First-principles data

* (0001) Co3GeSi5 surface [P-3m1], slab: large: RPBE DFT-RPBE adsorption energy E_ads of H 0.11 eV, DFT-RPBE adsorption energy E_ads of S -0.22 eV, difference in energy of adsorption (H minus S) at the GGA-RPBE level 0.33 eV
* AgCdSb2Se3S2 [R3m]: r2SCAN+rVV10 V/N 25.7 Å³/atom
* KZnHTe [P21/m], neutral missing Zn atom: r2SCAN+rVV10 net moment change per monovacancy (ΔM_vac) 0.00 μ_B
* (2 2 1) PtIn surface [Pm-3m]: r2SCAN WF 4.41 eV
* Co2Pt3 [R-3m]: r2SCAN V/N 13.9 Å³/atom
* Th2TiN4 [Cmce]: HSE06 calculated band-gap energy 1.19 eV
* Li2MgZnP2 [I-42d]: r2SCAN+rVV10 density 2.76 g/cm3, formation energy with respect to competing phases 17 meV atom⁻¹, cohesive energy 3.06 eV per atom
* Gd2O2(CO3) [Pbcn]: r2SCAN largest local moment 6.86 μ_B, spontaneous magnetization 0.00 T, FM stabilisation energy against the most favourable competing order -2.2 meV per magnetic atom
* CoCu3Be8 [R3m]: r2SCAN net magnetization 0.00 μB per atom
* ZrTa2C3 [Immm]: r2SCAN formation energy from the elements -0.82 eV per atom
* (0 0 1) KBa3Hf3O8F3 surface [P4/nmm]: r2SCAN+rVV10 surface energy 0.29 J/m²
* KLiCu2Si4O10F2 [P-1]: r2SCAN+U V/N 11.7 Å³/atom